DFT results

When a Zn dopant on a Si site in 3C-silicon carbide in No. 216 (3C polytype, charge 0, spin 1, about C3v symmetry, nucleus: C with 3 Si at 1.85 to 1.87 Å and 1 Zn at 2.09 Å, with the most spin, mean of 3 alike) is calculated with hybrid DFT (HSE06), the ¹³C hyperfine A-tensor eigenvalue closest to zero is 1.47 MHz, the ¹³C hyperfine principal value A2 (intermediate in magnitude) is 4.14 MHz, the largest-magnitude principal value of the ¹³C hyperfine tensor is 57.9 MHz and the core-polarization contribution to the ¹³C isotropic hyperfine coupling constant is -22.5 MHz.